First-principles data

Formula & System & Functional & Remark & Average length of the stretching bonds [Å] \\
\hline
(101) facet of SiO2 (α-cristobalite) terminated by NH2 at an areal density of 4.9 nm⁻² & band of the N-C stretch of CH3 bonded to N (mixed with the N-C stretch of CH2 bonded to C and N; skeletal bend at Hf bonded to five N; the higher in wavenumber of 2 such; one mode per cell) at the reacting site after the step N-H* + Hf(NEtMe)4 → N-Hf(NEtMe)3* + HNEtMe, 1.6 nm² cell & rev-vdW-DF2 & one of several forms of this termination; the product may have lower forms & 1.462 \\
Si(100)-(2×1) with coadsorbed OH and H (one pair per dimer, all OH along one edge of the dimer row) & band of the Si-H stretch of SiH bonded to three Si (4 modes per cell), 1.2 nm² cell & rev-vdW-DF2 & - & 1.507 \\